Simulation summary

| Compound | System | Functional | Remark | Result |
|---|---|---|---|---|
| polar orthorhombic (Pca21) HfO2 | (111) film at 0% biaxial strain, single domain, axis 1 the long one and 3 along the polarization as counted from fluorite | r²SCAN+rVV10 | not checked against measurements | effective piezoelectric coefficient d33,f of a clamped film along the film normal -1.78 pm/V |
| wurtzite Al0.75Sc0.25N with La on 16.7% of the cation sites | (0001) film at +2% biaxial strain, one quasi-random Al28Sc12La8N48 cell, single domain | PBEsol | the same calculation in r2SCAN+rVV10 missed its lab check | effective piezoelectric coefficient d33,f of a clamped film along the film normal 17.28 pm/V |
| La-doped polar orthorhombic HfO₂ (Pca2₁) with La on 6.25% of cation sites and charge-compensating vacancies on 1.56% of O sites | (111) film, -3% biaxial strain, Hf₃₀La₂O₆₃ SQS cell, single domain, axis 1 = long axis, axis 3 ∥ P (fluorite reference) | LDA | not checked against measurements | effective piezoelectric coefficient d33,f of a clamped film along the film normal -6.08 pm/V |
| wurtzite AlN with Zn on 16.7% of the cation sites and Si on 16.7% of the cation sites | (0001) film at -1% biaxial strain, one quasi-random Al32Zn8Si8N48 cell, single domain | r²SCAN+rVV10 | this method missed its lab check | effective piezoelectric coefficient d33,f of a clamped film along the film normal 2.49 pm/V |
| polar orthorhombic (Pca21) Hf0.5Zr0.5O2 | (111) film at -1% biaxial strain, one quasi-random Hf16Zr16O64 cell, single domain, axis 1 the long one and 3 along the polarization as counted from fluorite | r²SCAN+rVV10 | not checked against measurements | effective piezoelectric coefficient d33,f of a clamped film along the film normal -2.58 pm/V |
| w-GaN | single-domain (0001) epitaxial film, -3% in-plane biaxial strain | r²SCAN+rVV10 | not checked against measurements | effective piezoelectric coefficient d33,f of a clamped film along the film normal 1.04 pm/V |
| Zn-doped polar orthorhombic Hf₀.₅Zr₀.₅O₂ (Pca2₁) with Zn on 3.12% of cation sites and charge-compensating vacancies on 1.56% of O sites | (001) film, 0% biaxial strain, Zr₁₆Hf₁₅ZnO₆₃ SQS cell, single domain, axis 1 = long axis, axis 3 ∥ P (fluorite reference) | r²SCAN+rVV10 | not checked against measurements | effective piezoelectric coefficient d33,f of a clamped film along the film normal -3.62 pm/V |
| Pca2₁ ZrO₂ with 6.25% Ti on the cation sites | (001) film, -2% biaxial strain, Zr₃₀Ti₂O₆₄ SQS cell, single domain, axis 1 = long axis, axis 3 ∥ P (fluorite reference) | LDA | not checked against measurements | effective piezoelectric coefficient d33,f of a clamped film along the film normal -2.89 pm/V |
| wurtzite-type GaN with scandium substituted on 50% of the cation sites | (0001) monodomain film, in-plane biaxial strain -1%, a single quasi-random Ga₂₄Sc₂₄N₄₈ configuration | LDA | the same calculation in r2SCAN+rVV10 missed its lab check | effective piezoelectric coefficient d33,f of a clamped film along the film normal 15.58 pm/V |
| wurtzite-type ZnO with magnesium substituted on 66.7% of the cation sites | (0001) monodomain film, in-plane biaxial strain -1%, a single quasi-random Mg₃₂Zn₁₆O₄₈ configuration | r²SCAN+rVV10 | this method missed its lab check | effective piezoelectric coefficient d33,f of a clamped film along the film normal 7.61 pm/V |
| Gd-doped polar orthorhombic HfO₂ (Pca2₁) with Gd on 12.5% of cation sites and charge-compensating vacancies on 3.12% of O sites | (001) film, 0% biaxial strain, Hf₂₈Gd₄O₆₂ SQS cell, single domain, axis 1 = long axis, axis 3 ∥ P (fluorite reference) | LDA | not checked against measurements | effective piezoelectric coefficient d33,f of a clamped film along the film normal -2.30 pm/V |
| wurtzite Al₀.₆₇Sc₀.₃₃N with substitutional Be (8.33% of cations) and substitutional O (8.33% of anions) | no applied stress, one SQS realization with cell contents Al₂₈Sc₁₆Be₄N₄₄O₄, uniformly poled (one domain) | LDA | the same calculation in r2SCAN+rVV10 missed its lab check; functionals disagree widely | piezoelectric strain coefficient d33,f of a laterally clamped film, along c 32.48 pm/V |
| Mg-doped polar orthorhombic HfO₂ (Pca2₁) with Mg on 3.12% of cation sites and charge-compensating vacancies on 1.56% of O sites | (111) film, +2% biaxial strain, Hf₃₁MgO₆₃ SQS cell, single domain, axis 1 = long axis, axis 3 ∥ P (fluorite reference) | PBEsol | not checked against measurements | effective piezoelectric coefficient d33,f of a clamped film along the film normal 0.06 pm/V |
| wurtzite-type GaN with gadolinium substituted on 16.7% of the cation sites | (0001) monodomain film, in-plane biaxial strain +3%, a single quasi-random Ga₄₀Gd₈N₄₈ configuration | r²SCAN+rVV10 | this method missed its lab check | effective piezoelectric coefficient d33,f of a clamped film along the film normal 6.72 pm/V |
| In-doped polar orthorhombic ZrO₂ (Pca2₁) with In on 6.25% of cation sites and charge-compensating vacancies on 1.56% of O sites | (111) film, 0% biaxial strain, Zr₃₀In₂O₆₃ SQS cell, single domain, axis 1 = long axis, axis 3 ∥ P (fluorite reference) | r2SCAN | not checked against measurements | effective piezoelectric coefficient d33,f of a clamped film along the film normal -2.22 pm/V |
| Gd-doped polar orthorhombic HfO₂ (Pca2₁) with Gd on 6.25% of cation sites and charge-compensating vacancies on 1.56% of O sites | (001) film, +2% biaxial strain, Hf₃₀Gd₂O₆₃ SQS cell, single domain, axis 1 = long axis, axis 3 ∥ P (fluorite reference) | r²SCAN+rVV10 | not checked against measurements | effective piezoelectric coefficient d33,f of a clamped film along the film normal -5.88 pm/V |